## intermetallic Co3Al4 [R3m, rhombohedral], (11-20) face, 4.1 Å film
r2SCAN meta-GGA results
electronic DOS in a window of about ±0.2 eV centered on the Fermi energy: 0.505 states/eV per atom
spin polarisation of the electronic states near the Fermi level: -15.43 %
maximum local spin moment: 1.958 Bohr magnetons

## intermetallic CoCu2Al4 [R-3m, rhombohedral], (11-20) face, 6.9 Å film
DFT (PBEsol) results
electronic DOS in a window of about ±0.2 eV centered on the Fermi energy: 0.579 states/eV per atom
spin polarisation of the electronic states near the Fermi level: -20.60 %
maximum local spin moment: 1.157 Bohr magnetons

## intermetallic Sr2Ag2In [C2/c, monoclinic], (100) face, 10.2 Å film
DFT (PBEsol) results
workfunction: 2.6 eV

## high-pressure UO3, P at the O position (P_O) (site 1 of 3), 1 in 24
GAM results
remark: doubtful: it includes the strain energy of another functional's geometry
substitutional energy: 4.2 eV